Simulation summary

According to DFT-HSE06, LiYSe₂ in I4₁/amd, no. 141 (fixed LiYS₂ cell) has a lowest Γ-point phonon frequency excluding acoustic modes (imaginary reported as negative) of 81.05 cm-1.